Calculated properties

The 119Sn Mössbauer spectrum of BiNaS$_3$Sn (space group P2$_1$/m) was studied in r2SCAN+rVV10, where its isomer shift against CaSnO3 or SnO2 (Sn) equals 3.17 mm/s, its quadrupole splitting (Sn) equals 1.16 mm/s, its field gradient Vzz (Sn) equals -13.7 ×10²¹ V/m² and its field gradient's asymmetry (Sn) equals 0.37.
The 119Sn Mössbauer spectrum of Br$_8$InPuSn$_2$ (space group P-1) was studied in r2SCAN, where its isomer shift against CaSnO3 or SnO2 (Sn) equals 3.99 mm/s, its quadrupole splitting (Sn) equals 0.92 mm/s, its field gradient Vzz (Sn) equals -11.1 ×10²¹ V/m² and its field gradient's asymmetry (Sn) equals 0.19.
Within r2SCAN, the 119Sn Mössbauer spectrum of La$_6$Ru$_2$Sn (space group C2/m) is found to have an isomer shift against CaSnO3 or SnO2 (Sn) of 1.94 mm/s, a quadrupole splitting (Sn) of 0.40 mm/s, a field gradient Vzz (Sn) of -4.63 ×10²¹ V/m² and a field gradient's asymmetry (Sn) of 0.49.
Within r2SCAN+rVV10, the 119Sn Mössbauer spectrum of KIn2Sn2Cl7 (space group Imm2) is found to have an isomer shift against CaSnO3 or SnO2 (Sn) of 3.82 mm/s, a quadrupole splitting (Sn) of 0.96 mm/s, a field gradient Vzz (Sn) of -11.0 ×10²¹ V/m² and a field gradient's asymmetry (Sn) of 0.53.
Within r2SCAN, the 119Sn Mössbauer spectrum of GaIn$_5$Sn (space group Imma) is found to have an isomer shift against CaSnO3 or SnO2 (Sn) of 2.86 mm/s, a quadrupole splitting (Sn) of -0.27 mm/s, a field gradient Vzz (Sn) of 3.24 ×10²¹ V/m² and a field gradient's asymmetry (Sn) of 0.07.
Within r2SCAN, the 119Sn Mössbauer spectrum of BBaRu$_2$Sn$_2$ (space group P4/mmm) is found to have an isomer shift against CaSnO3 or SnO2 (Sn) of 1.93 mm/s, a quadrupole splitting (Sn) of -0.31 mm/s, a field gradient Vzz (Sn) of 3.78 ×10²¹ V/m² and a field gradient's asymmetry (Sn) of 0.00.
The 119Sn Mössbauer spectrum of CuSnZr (space group P6$_3$/mmc) was studied in r2SCAN, where its isomer shift against CaSnO3 or SnO2 (Sn) equals 1.55 mm/s, its quadrupole splitting (Sn) equals -0.70 mm/s, its field gradient Vzz (Sn) equals 8.41 ×10²¹ V/m² and its field gradient's asymmetry (Sn) equals 0.00.
The 119Sn Mössbauer spectrum of Cs$_2$Sb$_2$Sn (space group Ibam) was studied in r2SCAN+rVV10, where its isomer shift against CaSnO3 or SnO2 (Sn) equals 1.89 mm/s, its quadrupole splitting (Sn) equals -0.04 mm/s, its field gradient Vzz (Sn) equals 0.53 ×10²¹ V/m² and its field gradient's asymmetry (Sn) equals 0.09.
The 119Sn Mössbauer spectrum of Ga$_2$Mg$_3$Sn$_2$ (space group C2/m) was studied in r2SCAN, where its isomer shift against CaSnO3 or SnO2 (Sn) equals 2.01 mm/s, its quadrupole splitting (Sn) equals -0.25 mm/s, its field gradient Vzz (Sn) equals 2.92 ×10²¹ V/m² and its field gradient's asymmetry (Sn) equals 0.33.
The 119Sn Mössbauer spectrum of AuInSn (space group F-43m) was studied in r2SCAN, where its isomer shift against CaSnO3 or SnO2 (Sn) equals 2.41 mm/s and its quadrupole splitting (Sn) equals 0.00 mm/s.
The 119Sn Mössbauer spectrum of B$_2$K$_2$O$_6$Sn (space group R-3m) was studied in r2SCAN, where its isomer shift against CaSnO3 or SnO2 (Sn) equals -0.23 mm/s, its quadrupole splitting (Sn) equals -0.21 mm/s, its field gradient Vzz (Sn) equals 2.53 ×10²¹ V/m² and its field gradient's asymmetry (Sn) equals 0.00.
Within r2SCAN, the 119Sn Mössbauer spectrum of CuS$_2$SeSnY (space group Cmcm) is found to have an isomer shift against CaSnO3 or SnO2 (Sn) of 4.03 mm/s, a quadrupole splitting (Sn) of -0.40 mm/s, a field gradient Vzz (Sn) of 4.67 ×10²¹ V/m² and a field gradient's asymmetry (Sn) of 0.38.